Calculated properties

amorphous Ga-Zn oxide (Ga:Zn = 1:1), O atom (bonded to 2 Ga and 1 Zn at 1.81 to 1.94 Å), defect-free, quenched sample 7 / HSE06 on r2SCAN geometries (remark: such values missed their lab check; a learned potential made the glass) / ¹⁷O QCC (C_Q) 5.43 MHz
a-InGaZnO (In:Ga:Zn = 2:1:1), O atom (bonded to 3 In; 3.58 Å from the defect) at an O vacancy holding one H (charge -1; as H on metal; the missing O was bonded to 3 In and 1 Zn; nearest metals Zn at 1.7 Å, In at 1.9 Å, In at 2.0 Å, In at 2.4 Å and Ga at 3.7 Å) / HSE06 on r2SCAN geometries (remark: such values missed their lab check; a learned potential made the glass; it may ionize in a larger cell; metals trap two of the electrons, and in HSE06 such forms are almost never as stable as charge +1) / ¹⁷O QCC (C_Q) 3.86 MHz
melt-quenched amorphous InGaZnO4 (quench rate 3 K/ps), O atom (bonded to 2 In and 2 Zn; 2.79 Å from the defect) at an O vacancy holding two H (charge 0; as two H on metals; the missing O was bonded to 2 In and 2 Zn; nearest metals In at 2.0 Å, Zn at 2.0 Å, Zn at 2.2 Å, In at 2.7 Å and Ga at 3.3 Å) / DFT-r2SCAN (remark: such values missed their lab check; a learned potential made the glass) / ¹⁷O QCC (C_Q) 2.47 MHz / quadrupole asymmetry parameter η 0.48
a-InGaZnO (In:Ga:Zn = 1:4:1), O atom (bonded to 2 Ga and 2 Zn; 2.70 Å from the defect) at interstitial H (charge -1; as H on metal; nearest metals Ga at 1.7 Å, Zn at 1.9 Å, Ga at 2.5 Å, Ga at 2.6 Å and Ga at 3.2 Å) / LAK on r2SCAN geometries (remark: such values missed their lab check; a learned potential made the glass; usually not the lowest form at this charge) / ¹⁷O QCC (C_Q) -3.75 MHz
amorphous oxide of In and Ga in the atomic ratio 2:1, O atom (bonded to 1 In and 2 Ga; 2.75 Å from the defect) at an O vacancy holding one H (charge +1; as H on metal; the missing O was bonded to 1 In and 2 Ga; nearest metals Ga at 1.8 Å, Ga at 2.0 Å, In at 2.6 Å, In at 3.3 Å and In at 3.3 Å) / HSE06 on r2SCAN geometries (remark: such values missed their lab check; a learned potential made the glass) / ¹⁷O QCC (C_Q) 5.62 MHz
amorphous oxide of In and Zn in the atomic ratio 5:1, O atom (bonded to 4 In; 2.97 Å from the defect) at an O vacancy holding one H (charge +1; as H on metal; the missing O was bonded to 3 In; nearest metals In at 1.9 Å, In at 2.0 Å, In at 2.1 Å, In at 3.6 Å and In at 3.7 Å) / LAK on r2SCAN geometries (remark: such values missed their lab check; a learned potential made the glass) / ¹⁷O QCC (C_Q) 2.45 MHz
amorphous oxide of In and Zn in the atomic ratio 1:5, O atom (bonded to 1 In and 3 Zn; 3.91 Å from the defect) at interstitial H (charge +1; as a hydroxyl; nearest metals Zn at 2.4 Å, Zn at 2.6 Å, Zn at 2.6 Å, Zn at 2.8 Å and Zn at 2.9 Å) / DFT-r2SCAN (remark: such values missed their lab check; a learned potential made the glass; includes a lasting rearrangement of the glass) / ¹⁷O QCC (C_Q) -2.15 MHz / quadrupole asymmetry parameter η 0.05
a-InGaZnO (In:Ga:Zn = 4:1:1), O atom (bonded to 3 In at 2.07 to 2.13 Å), defect-free, quenched sample 6 / HSE06 on r2SCAN geometries (remark: such values missed their lab check; a learned potential made the glass) / ¹⁷O QCC (C_Q) 5.21 MHz
a-InGaZnO (In:Ga:Zn = 2:3:1), O atom (bonded to 1 In and 2 Ga; 3.03 Å from the defect) at interstitial H (charge -1; as H on metal; nearest metals Zn at 1.6 Å, Zn at 1.8 Å, In at 2.6 Å, Ga at 3.1 Å and Ga at 3.4 Å) / LAK on r2SCAN geometries (remark: such values missed their lab check; a learned potential made the glass; usually not the lowest form at this charge; includes a lasting rearrangement of the glass) / ¹⁷O QCC (C_Q) 4.06 MHz
a-InGaZnO (In:Ga:Zn = 3:1:1), O atom (bonded to 3 In and 1 Ga; 3.13 Å from the defect) at interstitial H (charge +1; as a hydroxyl; nearest metals Zn at 2.4 Å, In at 2.6 Å, In at 2.7 Å, In at 2.8 Å and In at 3.4 Å) / HSE06 on r2SCAN geometries (remark: such values missed their lab check; a learned potential made the glass) / ¹⁷O QCC (C_Q) 3.44 MHz
amorphous Ga-Zn oxide (Ga:Zn = 2:1), O atom (bonded to 3 Ga and 1 Zn at 1.85 to 2.29 Å), defect-free, quenched sample 3 / HSE06 on r2SCAN geometries (remark: such values missed their lab check; a learned potential made the glass) / ¹⁷O QCC (C_Q) 2.41 MHz
amorphous Ga-Zn oxide (Ga:Zn = 5:1), O atom (bonded to 3 Ga; 3.90 Å from the defect) at an O vacancy (charge 0; the missing O was bonded to 3 Ga; nearest metals Ga at 1.6 Å, Ga at 1.7 Å, Ga at 2.3 Å, Ga at 3.2 Å and Ga at 3.3 Å) / HSE06 on r2SCAN geometries (remark: such values missed their lab check; a learned potential made the glass; includes a lasting rearrangement of the glass) / ¹⁷O QCC (C_Q) 6.03 MHz
amorphous oxide of In and Ga in the atomic ratio 1:5, O atom (bonded to 3 Ga at 1.84 to 1.88 Å) (the lower in coupling of 2 such), defect-free, quenched sample 6 / HSE06 on r2SCAN geometries (remark: such values missed their lab check; a learned potential made the glass) / ¹⁷O QCC (C_Q) 5.65 MHz
amorphous oxide of In and Ga in the atomic ratio 3:1, O atom (bonded to 2 In and 2 Ga; 2.71 Å from the defect) at interstitial H (charge -1; as H on metal; nearest metals Ga at 1.6 Å, In at 2.3 Å, In at 3.0 Å, Ga at 3.4 Å and In at 3.5 Å) / HSE06 on r2SCAN geometries (remark: such values missed their lab check; a learned potential made the glass; usually not the lowest form at this charge; includes a lasting rearrangement of the glass; the sign means little, as η is near 1) / ¹⁷O QCC (C_Q) -2.53 MHz
amorphous oxide of Ga and Zn in the atomic ratio 1:2, O atom (bonded to 2 Ga and 1 Zn; 2.74 Å from the defect) at an O vacancy (charge +2; the missing O was bonded to 1 Ga and 2 Zn; nearest metals Zn at 1.7 Å, Ga at 2.6 Å, Zn at 3.1 Å, Zn at 3.2 Å and Ga at 3.3 Å) / DFT-r2SCAN (remark: such values missed their lab check; a learned potential made the glass) / ¹⁷O QCC (C_Q) 3.21 MHz / quadrupole asymmetry parameter η 0.84
a-Ga2O3, O atom (bonded to 3 Ga; 3.72 Å from the defect) at interstitial H (charge +1; as a hydroxyl; nearest metals Ga at 2.4 Å, Ga at 2.7 Å, Ga at 3.1 Å, Ga at 3.3 Å and Ga at 3.3 Å) / DFT-r2SCAN (remark: such values missed their lab check; a learned potential made the glass) / ¹⁷O QCC (C_Q) 5.42 MHz / quadrupole asymmetry parameter η 0.50
amorphous oxide of In and Ga in the atomic ratio 1:2, O atom (bonded to 2 In and 2 Ga; 2.84 Å from the defect) at interstitial H (charge -1; as H on metal; nearest metals In at 1.8 Å, Ga at 1.9 Å, Ga at 2.6 Å, In at 2.7 Å and Ga at 3.2 Å) / HSE06 on r2SCAN geometries (remark: such values missed their lab check; a learned potential made the glass; usually not the lowest form at this charge) / ¹⁷O QCC (C_Q) 1.97 MHz
amorphous oxide of Ga and Zn in the atomic ratio 1:5, O atom (bonded to 4 Zn; 3.72 Å from the defect) at interstitial H (charge -1; as a hydroxyl; nearest metals Zn at 2.5 Å, Zn at 2.5 Å, Zn at 2.8 Å, Zn at 2.9 Å and Ga at 3.0 Å) / HSE06 on r2SCAN geometries (remark: such values missed their lab check; a learned potential made the glass; metals trap two of the electrons, and in HSE06 such forms are almost never as stable as charge +1; includes a lasting rearrangement of the glass) / ¹⁷O QCC (C_Q) -1.14 MHz
a-InGaZnO (In:Ga:Zn = 1:3:6), O atom (bonded to 1 In and 3 Zn; 2.70 Å from the defect) at an O vacancy holding one H (charge +1; as H on metal; the missing O was bonded to 3 In and 1 Zn; nearest metals In at 2.2 Å, In at 2.5 Å, Zn at 2.5 Å, In at 2.5 Å and In at 3.0 Å) / HSE06 on r2SCAN geometries (remark: such values missed their lab check; a learned potential made the glass) / ¹⁷O QCC (C_Q) -2.46 MHz
amorphous In-Zn oxide (In:Zn = 2:1), O atom (bonded to 3 In and 1 Zn; 2.86 Å from the defect) at an O vacancy holding one H (charge +1; as H on metal; the missing O was bonded to 3 In and 1 Zn; nearest metals In at 2.0 Å, Zn at 2.2 Å, In at 2.2 Å, In at 2.7 Å and Zn at 3.3 Å) / HSE06 on r2SCAN geometries (remark: such values missed their lab check; a learned potential made the glass) / ¹⁷O QCC (C_Q) -2.62 MHz
a-InGaZnO (In:Ga:Zn = 1:1:4), O atom (bonded to 1 Ga and 2 Zn; 3.65 Å from the defect) at an O vacancy holding two H (charge +2; as one H on metal and a hydroxyl; the missing O was bonded to 1 In, 1 Ga and 2 Zn; nearest metals Ga at 1.9 Å, Zn at 2.0 Å, In at 2.6 Å, Ga at 3.3 Å and Zn at 3.5 Å) / LAK on r2SCAN geometries (remark: such values missed their lab check; a learned potential made the glass; the structure isn't a minimum in HSE06) / ¹⁷O QCC (C_Q) 4.36 MHz
amorphous In-Ga-Zn oxide (In:Ga:Zn = 3:2:1), O atom (bonded to 2 In and 1 Ga; 2.87 Å from the defect) at interstitial H (charge -1; as H on metal; nearest metals In at 1.9 Å, In at 1.9 Å, Zn at 2.3 Å, In at 2.7 Å and Ga at 3.3 Å) / HSE06 on r2SCAN geometries (remark: such values missed their lab check; a learned potential made the glass; usually not the lowest form at this charge) / ¹⁷O QCC (C_Q) 5.06 MHz
amorphous In-Ga-Zn oxide (In:Ga:Zn = 10:1:1), O atom (bonded to 2 In, 1 Ga and 1 Zn; 2.52 Å from the defect) at an O vacancy holding two H (charge 0; as two H on metals; the missing O was bonded to 2 In and 1 Ga; nearest metals In at 1.8 Å, In at 2.1 Å, Ga at 2.9 Å, In at 3.2 Å and In at 3.5 Å) / HSE06 on r2SCAN geometries (remark: such values missed their lab check; a learned potential made the glass) / ¹⁷O QCC (C_Q) 3.11 MHz
amorphous In-Ga-Zn oxide (In:Ga:Zn = 2:1:3), O atom (bonded to 2 In and 2 Zn at 1.99 to 2.24 Å), defect-free, quenched sample 7 / DFT-r2SCAN (remark: such values missed their lab check; a learned potential made the glass) / ¹⁷O QCC (C_Q) -2.63 MHz / quadrupole asymmetry parameter η 0.40